DFT results

## Ta2MgPb3O9 [P-3m1, trigonal]
r2SCAN shifted to the HSE06 gap + SOC results
energy at which direct absorption first reaches 1 per micrometre: 3.33 eV
calculated excess of the optical onset over the energy gap: 0.00 eV
energy at which direct absorption first reaches 10 per micrometre: 4.05 eV
α_direct at λ = 589 nm: 0.00 per μm
photovoltaic efficiency limit of a 0.5 μm film from direct optical transitions: 2.0 %

## MnMgBr4 [P2/m, monoclinic]
r2SCAN+U+rVV10 shifted to the HSE06 gap results
energy at which direct absorption first reaches 1 per micrometre: 5.09 eV
calculated excess of the optical onset over the energy gap: 0.62 eV
energy at which direct absorption first reaches 10 per micrometre: 5.85 eV
α_direct at λ = 589 nm: 0.00 per μm
photovoltaic efficiency limit of a 0.5 μm film from direct optical transitions: 0.0 %

## SnCd3S2F6 [C2/m, monoclinic]
r2SCAN shifted to the HSE06 gap results
energy at which direct absorption first reaches 1 per micrometre: 3.32 eV
calculated excess of the optical onset over the energy gap: 0.31 eV
energy at which direct absorption first reaches 10 per micrometre: 4.55 eV
α_direct at λ = 589 nm: 0.00 per μm
photovoltaic efficiency limit of a 0.5 μm film from direct optical transitions: 2.0 %

## monoclinic GaAlO3 [C2/m]
r2SCAN shifted to the HSE06 gap results
energy at which direct absorption first reaches 1 per micrometre: 5.26 eV
calculated excess of the optical onset over the energy gap: 0.12 eV
energy at which direct absorption first reaches 10 per micrometre: 6.15 eV
α_direct at λ = 589 nm: 0.00 per μm
photovoltaic efficiency limit of a 0.5 μm film from direct optical transitions: 0.0 %

## TlFr4Br5 [I4, tetragonal]
r2SCAN shifted to the HSE06 gap + SOC results
energy at which direct absorption first reaches 1 per micrometre: 4.39 eV
calculated excess of the optical onset over the energy gap: 0.01 eV
energy at which direct absorption first reaches 10 per micrometre: 4.39 eV
α_direct at λ = 589 nm: 0.00 per μm
photovoltaic efficiency limit of a 0.5 μm film from direct optical transitions: 0.0 %

## PaLi3I7 [Cm, monoclinic]
r2SCAN+rVV10 shifted to the HSE06 gap results
energy at which direct absorption first reaches 1 per micrometre: 4.33 eV
calculated excess of the optical onset over the energy gap: 1.10 eV
energy at which direct absorption first reaches 10 per micrometre: 5.14 eV
α_direct at λ = 589 nm: 0.00 per μm
photovoltaic efficiency limit of a 0.5 μm film from direct optical transitions: 0.1 %

## K3Pb2PaO6 [P-3m1]
r2SCAN shifted to the HSE06 gap results
energy at which direct absorption first reaches 1 per micrometre: 4.02 eV
calculated excess of the optical onset over the energy gap: 0.27 eV
energy at which direct absorption first reaches 10 per micrometre: 4.03 eV
α_direct at λ = 589 nm: 0.00 per μm
photovoltaic efficiency limit of a 0.5 μm film from direct optical transitions: 0.0 %

## C18H10Cl4N2 [P-1, triclinic]
r2SCAN+rVV10 shifted to the HSE06 gap results
energy at which direct absorption first reaches 1 per micrometre: 3.69 eV
calculated excess of the optical onset over the energy gap: 0.01 eV
energy at which direct absorption first reaches 10 per micrometre: 4.16 eV
α_direct at λ = 589 nm: 0.00 per μm
photovoltaic efficiency limit of a 0.5 μm film from direct optical transitions: 0.6 %

## C16H15N [P21]
r2SCAN+rVV10 shifted to the HSE06 gap results
energy at which direct absorption first reaches 1 per micrometre: 3.42 eV
calculated excess of the optical onset over the energy gap: 0.05 eV
energy at which direct absorption first reaches 10 per micrometre: 3.53 eV
α_direct at λ = 589 nm: 0.00 per μm
photovoltaic efficiency limit of a 0.5 μm film from direct optical transitions: 1.6 %

## KSbF5 [Cm]
r2SCAN shifted to the HSE06 gap results
energy at which direct absorption first reaches 1 per micrometre: 5.05 eV
calculated excess of the optical onset over the energy gap: 0.34 eV
energy at which direct absorption first reaches 10 per micrometre: 6.22 eV
α_direct at λ = 589 nm: 0.00 per μm
photovoltaic efficiency limit of a 0.5 μm film from direct optical transitions: 0.0 %

## M′-type neodymium tantalate
r2SCAN shifted to the HSE06 gap results
remark: 4f levels left out
energy at which direct absorption first reaches 1 per micrometre: 5.99 eV
calculated excess of the optical onset over the energy gap: 0.40 eV
energy at which direct absorption first reaches 10 per micrometre: 6.24 eV
α_direct at λ = 589 nm: 0.00 per μm
photovoltaic efficiency limit of a 0.5 μm film from direct optical transitions: 0.0 %

## ULi2Cs3Cl9 [P-3m1, trigonal]
r2SCAN+U shifted to the HSE06 gap results
energy at which direct absorption first reaches 1 per micrometre: 4.44 eV
calculated excess of the optical onset over the energy gap: 1.22 eV
energy at which direct absorption first reaches 10 per micrometre: 5.62 eV
α_direct at λ = 589 nm: 0.00 per μm
photovoltaic efficiency limit of a 0.5 μm film from direct optical transitions: 0.2 %